* Ru(0001) slab with an ordered (2×2) overlayer of O adatoms in threefold hcp positions (¼ monolayer), surface Ru atom (bonded to 9 Ru, and to Cl of the adsorbate; 1.2 Å below the adsorbate-free surface's top heavy atom; one of 2 alike) beside intact adsorbed HfCl4, surface coverage 0.99 nm⁻²: r2SCAN on r2SCAN+rVV10 geometries Ru Bader charge (ground state) 0.11 e, Bader charge on core-ionised Ru, counting the hole's positive charge -0.19 e